Crystal & Case & Theory & Remark & Result \\
\hline
(10$\bar{1}$0) 180° domain wall in wurtzite ZnO & m-plane IDB*, +5% basal-plane biaxial strain & DFT (PBEsol) & not checked against measurements & γ$_{DW}$ 107.3 mJ/m²; DW migration barrier (whole wall, one step) 94.5 mJ/m²; polarization difference across the domain wall 127.5 μC/cm² \\
(10$\bar{1}$0) 180° domain wall in wurtzite Al$_{0.500}$Mg$_{0.250}$Si$_{0.250}$N & zigzag inversion domain boundary (IDB*), single random configuration of 216 sites & LDA on r2SCAN+rVV10 geometries & not checked against measurements & γ$_{DW}$ 233 mJ/m²; mean ΔE$_{DW}$,mig (flat wall, single step) 479 mJ/m² \\